At the HSE level, the Cs1 H2 N1(110) surface [P2_1/m, no. 11] (thickness t = 9.6 Å) shows an electron affinity (EA) of 0.8 eV.
At the GGA-PBEsol level, the Co3 O6 Rb1(010) surface [C2/m, no. 12] (thickness t = 16.8 Å) shows an electron work function of 5.5 eV.
At the GGA-PBEsol level, Ag at the In position in In1 Pt1 Rh2 [I4/mmm, no. 139] (1 out of 8) shows a density of states within about 0.4 eV of the Fermi energy of 1.112 states/eV per atom.
At the GGA-PBEsol level, the (10-10) surface of Zr2Si [P-62m] (6.3 Å film) shows a density of states within about 0.2 eV of the Fermi energy of 1.532 states/eV per atom.
According to DFT-LDA, the As1 Ba2 Ga1 Sn1(100) surface [P2_1/m, no. 11] (thickness t = 7.5 Å) has a computed VBM–CBM gap of 0.0 eV.
At the r²SCAN level, a neutral native Ca interstitial in As3 Ca2 Rh4 Ti1 [P-4m2, no. 115] (30-atom supercell) shows a density of states within about 0.4 eV of the Fermi energy of 0.527 states/eV per atom.
According to GGA-PBEsol, Ba at the Hf position in Ge1 Hf2 [I4/mcm, no. 140] (1 out of 16) has a density of states within about 0.4 eV of the Fermi energy of 0.585 states/eV per atom.
At the PET-OMat-S (machine-learned potential) level, Ag1 Au2 Co1 In1 [P3m1, no. 156] shows a frequency of the lowest Γ-point optical mode (negative values denote imaginary frequencies) of 56.86 cm^-1.
According to r²SCAN+D3(BJ)-ATM, LaVO4 [P21/c] has a ΔHf of -3.3 eV per atom.
According to GGA-PBEsol, a neutral Cu-on-Sn antisite in PdCuSn [I4/mmm] (30-atom cell) has a density of states within about 0.4 eV of the Fermi energy of 0.392 states/eV per atom.
At the r²SCAN level, a neutral Ge vacancy defect (site 9 of 12) in Ge12 Si1 Sn1 [R3m, no. 160] (42-atom simulation cell, with respect to the elemental phases) (remark: doubtful) shows a formation enthalpy of 2.8 eV.
According to GGA-PBEsol, the (110) surface of Au5Cu2 [C2/c] (8.9 Å film) has a computed VBM–CBM gap of 0.0 eV.
According to BEEF-vdW, the (10-10) surface of BaRh2In [P63/mmc] (12.0 Å film) has an electron work function of 3.3 eV.
According to PBEsol+U, Cr at the Sn position in Cd2 O4 Sn1 [Pbam, no. 55] (1 out of 4) has a net spin magnetization integrated over the cell of 2 μB and a largest atomic spin magnetic moment of 2.161 μB.
According to MS-PBEl, neutral antisite Y on the Mg sublattice (site 1 of 3) in Ca1 Mg5 Y4 [P4/mmm, no. 123] (40-atom supercell) has a density of states within about 0.4 eV of the Fermi energy of 1.004 states/eV per atom.
According to GGA-PBEsol, Cu6 Pd1 [P4/mmm, no. 123] has a density of states within about 0.4 eV of the Fermi energy of 0.315 states/eV per atom.
According to LC-ωPBE, ordered LiCl0.5Br0.5 [P-4m2, no. 115] has a computed width of the largest electronic gap close to EF of 11.63 eV and a computed highest occupied to lowest unoccupied eigenvalue gap of 11.63 eV.
According to GGA-PBEsol, Ir at the Co position (next to 9 Co and 3 Ni) in Co3 Cu2 Ni2 [R3m, no. 160] (8.33% Ir doping) has a density of states within about 0.4 eV of the Fermi energy of 1.039 states/eV per atom, a spin polarization near EF of -50.65 %, a net spin magnetization integrated over the cell of 22.39 μB and a largest atomic spin magnetic moment of 1.734 μB.
According to TASK, Ga2 Ge1 Mg1 N4 [Pmm2, no. 25] has an optical absorption threshold at 10 per micron of 4.510 eV, a reflectivity at 589 nm of 14.30 %, a refractive index at 589 nm of 2.216, an imaginary part of the refractive index at 589 nm of 0.006, a refractive index at 193 nm of 2.642 and an imaginary part of the refractive index at 193 nm of 0.581.
According to N12, Ag2 Hg1 S2 Se2 Sn1 [Fmm2, no. 42] has a computed highest occupied to lowest unoccupied eigenvalue gap of 0.117 eV.
At the r²SCAN+SOC level, Pb at the Sn position in Cu1 Pd2 Sn1 [P4/mmm, no. 123] (1 out of 8) shows a density of states within about 0.4 eV of the Fermi energy of 0.400 states/eV per atom.
According to GGA-PBEsol, a neutral Ge vacancy defect in Ge2 Hf2 Ta1 [P4/mbm, no. 127] (30-atom simulation cell, with respect to the elemental phases) has a formation enthalpy of 3.5 eV.
At the DFT-LDA level, Hf1 N2 W1 [P-6, no. 174] shows a density of states within about 0.4 eV of the Fermi energy of 0.171 states/eV per atom.
At the PBEsol+SOC level, the Co1 Ge1 Mn1(10-10) surface [P6_3/mmc, no. 194] (thickness t = 3.5 Å) shows an electron work function of 4.9 eV.
According to DFT-LDA, I1 Li2 O6 Y1 [R-3, no. 148] has a computed width of the largest electronic gap close to EF of 2.729 eV and a computed highest occupied to lowest unoccupied eigenvalue gap of 2.729 eV.
According to AM05, a neutral Sc vacancy (site 1 of 2) in Sc2HfTaC4 [P2/m] (32-atom cell) has a density of states within about 0.4 eV of the Fermi energy of 0.396 states/eV per atom.
At the PET-OMat-S+D3(BJ) (machine-learned potential) level, Ag3 As1 Cs3 P1 [R3m, no. 160] shows a ΔHf of -0.3 eV per atom.
According to r²SCAN, neutral antisite Al on the Rh sublattice in Al4 Co1 Rh1 Ru2 [R-3m, no. 166] (32-atom supercell) has a density of states within about 0.4 eV of the Fermi energy of 0.290 states/eV per atom.
At the GGA-PBEsol level, the orthorhombic KCNS(010) surface (thickness t = 13.1 Å) shows a specific surface energy of 0.2 J/m².
At the r²SCAN level, Sb at the S position (next to 6 Mg) in Mg1 Pb1 S1 Se1 [P-6m2, no. 187] (1 out of 8) shows a cell length a of 4.017 angstrom, a c-axis lattice parameter of 13.85 angstrom, an avg. dopant–NN distance (6 neighbors) of 2.900 angstrom and a per-atom volume change ΔV/V0 of 2.688 %.
At the r²SCAN level, the (11-20) surface of KCdBiCl6 [P312] (6.9 Å film) shows a mean nearest-neighbour distance of 2.568 angstrom, a separation of the film's two opposite outermost atomic planes of 6.015 angstrom and a minimum nearest-neighbour distance of 2.381 angstrom.
According to GGA-PBEsol, Ag1 Zn2 Zr1 [P4/mmm, no. 123] has a density of states within about 0.4 eV of the Fermi energy of 0.544 states/eV per atom.